formula	symmetry	functional	volume [Å³/atom]
rhombohedral BaPdH₆	R3̄m	HSE06	12.0